Simulation summary

## gas-phase reaction HfCp2Cl2 → HfCpCl2 + Cp
rev-vdW-DF2//PBE0-D3(BJ) results
remark: not checked against measurements
reaction enthalpy at 298 K: 365.0 kJ/mol

## gas-phase reaction ZnMe2 + H2S → ZnMe(SH) + CH4
CCSD(T)//PBE0-D3(BJ) results
remark: not checked against measurements
reaction enthalpy at 298 K: -107.1 kJ/mol

## gas-phase reaction SiH3(NsBu2) → SiH(NsBu2) + H2
PBE0-D3(BJ) results
reaction enthalpy at 298 K: 154.5 kJ/mol
reaction entropy at 298 K and 1 bar: 111 J/(mol K)

## the gas-phase reaction Al(C2H5)2(acac) → Al(C2H5)2 + acac, acac: acetylacetonate
ωB97M-V//PBE0-D3(BJ) results
remark: not checked against measurements
reaction enthalpy at 298 K: 585.4 kJ/mol

## gas-phase ligand-exchange reaction MoF6 + SiH2I2 → MoF5I + SiH2FI
CCSD(T)//ωB97X-D3(BJ) results
remark: not checked against measurements
reaction enthalpy at 298 K: -27.0 kJ/mol

## gas-phase reaction InEt2(hmds) + HF → InEt2F + SiMe3(NHSiMe3), hmds: bis(trimethylsilyl)amido
ωB97M-V//PBE0-D3(BJ) results
remark: not checked against measurements
reaction enthalpy at 298 K: -44.8 kJ/mol
Gibbs energy of reaction at 298 K and 1 bar: -62 kJ/mol
Gibbs energy of reaction at 500 K and 1 bar: -75 kJ/mol
Gibbs energy of reaction at 700 K and 1 bar: -89 kJ/mol

## gas-phase reaction AsF3 + NH3 → AsF2(NH2) + HF
PBE0-D3(BJ) results
remark: not checked against measurements
reaction enthalpy at 298 K: 39.7 kJ/mol
reaction entropy at 298 K and 1 bar: 9 J/(mol K)

## gas-phase reaction SnI4 + HF → SnFI3 + HI
CCSD(T)//PBE0-D3(BJ) results
remark: not checked against measurements
reaction enthalpy at 298 K: 59.1 kJ/mol

## the gas-phase reaction Ni(EtCp)2 + NH3 → Ni(EtCp)(NH2) + EtCpH
r2SCAN-D4//PBE0-D3(BJ) results
remark: not checked against measurements
reaction enthalpy at 298 K: 124.3 kJ/mol

## gas-phase reaction P(CH3)3 → P(CH3)2 + CH3
optB88-vdW//PBE0-D3(BJ) results
reaction enthalpy at 298 K: 294.5 kJ/mol

## gas-phase ligand-exchange reaction Pt(CH3)2(CO)2 + SiH2Cl2 → Pt(CH3)Cl(CO)2 + SiH2ClCH3
PBE0-D3(BJ)//ωB97X-D3(BJ) results
remark: not checked against measurements
reaction enthalpy at 298 K: -14.9 kJ/mol

## the gas-phase reaction PH2(iPr) → PH3 + propene
r2SCAN-D4//PBE0-D3(BJ) results
remark: not checked against measurements
reaction enthalpy at 298 K: 93.0 kJ/mol

## gas-phase reaction Hf(CH3CH(CH3)O)4 + SiH3OH → Hf(CH3CH(CH3)O)3(OSiH3) + CH3CH(CH3)OH, second reactant: a molecular model of a lone silanol, in its smallest model; surface modeled: silica
PBE0-D3(BJ)//ωB97X-D3(BJ) results
remark: not checked against measurements
reaction enthalpy at 298 K: -23.8 kJ/mol

## gas-phase reaction AlCl → Al + Cl
PBE0-D3(BJ) results
remark: not checked against measurements
reaction enthalpy at 298 K: 497.5 kJ/mol
reaction entropy at 298 K and 1 bar: 102 J/(mol K)

## gas-phase oxidative addition Rh(EtCp) + HCl → RhH(EtCp)Cl
PBE0-D3(BJ)//ωB97X-D3(BJ) results
remark: the same calculation in ωB97M-V missed its lab check on transition metals' reaction enthalpies
reaction enthalpy at 298 K: -202.2 kJ/mol

## the gas-phase oxidative addition Ni(CO)3 + HCl → NiHCl(CO)3
CCSD(T)//ωB97X-D3(BJ) results
remark: the same calculation in ωB97M-V missed its lab check on transition metals' reaction enthalpies; a large T1 diagnostic
reaction enthalpy at 298 K: 6.6 kJ/mol

## the gas-phase reaction CH3CH(CH3)OH → CH3CHCH2 + H2O
optB88-vdW//PBE0-D3(BJ) results
remark: not checked against measurements
reaction enthalpy at 298 K: 53.6 kJ/mol

## gas-phase reaction cyclo[CH(CH3)CH2CH2CH2CH2CH2] → cyclo[CH(CH3)CH2CH2CHCHCH2] + H2
PBE0-D3(BJ) results
remark: not checked against measurements
reaction enthalpy at 298 K: 132.0 kJ/mol
reaction entropy at 298 K and 1 bar: 133 J/(mol K)

## the gas-phase reaction Mo(PhEt)2 → Mo(PhEt) + PhEt, PhEt: ethylbenzene
r2SCAN-D4//PBE0-D3(BJ) results
remark: not checked against measurements
reaction enthalpy at 298 K: 355.3 kJ/mol

## the gas-phase protolysis Zn(C2H5)2 + HI → Zn(C2H5)I + C2H6
CCSD(T)//ωB97X-D3(BJ) results
reaction enthalpy at 298 K: -183.3 kJ/mol

## the gas-phase reaction Ta(NtBu)(OiPr)3 → Ta(NtBu)H(OiPr)2 + Me2CO
ωB97M(2)//PBE0-D3(BJ) results
remark: not checked against measurements
reaction enthalpy at 298 K: 198.0 kJ/mol

## gas-phase reaction MoH2Cp2 + SiF(OSiH3)3 → MoHCp2F + SiH(OSiH3)3, second reactant: a molecular model of a fluoride; surface modeled: silica
PW6B95-D3(BJ)//ωB97X-D3(BJ) results
remark: not checked against measurements
reaction enthalpy at 298 K: 135.3 kJ/mol

## gas-phase reaction WOBr2 → WBr2 + O
PBE0-D3(BJ) results
remark: not checked against measurements; a ground state's spin is unsure
reaction enthalpy at 298 K: 715.3 kJ/mol
reaction entropy at 298 K and 1 bar: 138 J/(mol K)

## gas-phase reaction SbBr3 + NH3 → SbBr2(NH2) + HBr
CCSD(T)//PBE0-D3(BJ) results
remark: not checked against measurements
reaction enthalpy at 298 K: 74.1 kJ/mol